According to r2SCAN+rVV10, a slab model of the orthorhombic Pca21 Hf₀.₅Zr₀.₅O₂ (011) surface (free-standing, 8 cation layers) (polar axis c, Hf and Zr in alternate planes, 1×2 cell, with 3 × (F⁻ added on the positive face and O replaced by F on the negative face) per 75 Å² cell) (remark: not checked against measurements; the bare film is only metastable; it may have no barrier to the lower form; only metastable) has an ionization potential change ΔI compared with the bare slab (bulk valence band top to vacuum level, both faces averaged) of 0.90 eV.